Calculated properties

Mo(110)/BCC Ta(110) coincidence interface doped with B, Γ = 1/0.63 atoms/nm², 9:8 interface supercell, twisted by 19.5°, Ta lattice strained 1.1% and 1.1%; DFT-r2SCAN (remark: this method missed its lab check; an idealized interface, with no sites tried inside the Ta; an atom of the conductor has entered the other material); solute-induced change in the work of separation per solute atom in the Rice-Wang model, solute on the Ta side after fracture (negative = embrittling) -1.28 eV; work of separation with solute minus that without, per area (solute on the Ta side of the fracture) -0.32 J/m²